Simulation summary

cadmium iodide/germanium selenide van der Waals heterostructure
functional: r²SCAN+rVV10
interface binding energy: 13.9 meV/Å²
vdW gap width: 3.54 angstrom
interlayer dipole step: -0.107 eV

I4/mcm copper dialuminide (110) on top of Pm-3m trinickel silicide (100), fit 3
functional: r²SCAN+rVV10
ideal work of separation: 4.85 J m-2
minimum atom–atom distance between film and substrate: 2.25 angstrom
contact potential difference: -0.523 eV

interface between a-Al0.6Si0.4O1.03N0.44 and 4H-SiC
functional: r²SCAN with hybrid band edges
remark: a learned potential made the glass
valence band offset Ev(4H-SiC) − Ev(Al0.6Si0.4O1.03N0.44): 2.00 eV

tantalum carbide/InAlAs2(110) metal-semiconductor junction
functional: DFT-r2SCAN
interface energy E_int: 1.41 J m-2

Pmmm potassium aurate (001) on top of P63/mmc molybdenum ditelluride (0001), fit 2
functional: r²SCAN+rVV10
ideal work of separation: 0.252 J m-2
minimum atom–atom distance between film and substrate: 3.59 angstrom
dipole potential step across the interface: -2.32 eV

I4/mmm molybdenum disilicide (001) on top of Pnma phosphorus pentoxide (100)
functional: r²SCAN+rVV10
remark: this method failed a lab check: work of separation
ideal work of separation: 0.164 J m-2

Fm-3m silver(100) on top of P4mm barium titanate (100)
functional: r²SCAN+rVV10
minimum atom–atom distance between film and substrate: 2.39 angstrom
dipole potential step across the interface: 0.0472 eV

(11-26) Ti3N2 surface in #167
functional: DFT-r2SCAN
surface energy per unit area: 2.46 J m-2